Within DFT (r2SCAN), trigonal Rh₁₂Zr₂Si₇ in P-3 is found to have a permittivity at 633 nm (ε1) of -0.07 and a permittivity at 633 nm (ε2) of 25.

Within r2SCAN+U shifted to the HSE06 gap, orthorhombic VNiZnO₄ in Imma is found to have a refractive index at long wavelengths of 2.22, an electronic permittivity of 4.92, a refractive index at 589 nm of 2.34, a birefringence at long wavelengths of 0.276, a birefringence at 589 nm of 0.358 and an onset of direct absorption at 1 per μm of 2.77 eV.

Within hybrid DFT (HSE06), tetragonal CuPt₂Rh in P4/mmm is found to have a calculated band gap of 0.0 eV.

Ba6RhAs2Br3 in C2/m was studied in r2SCAN+rVV10, where its distance to the next valence band equals 0.00 eV.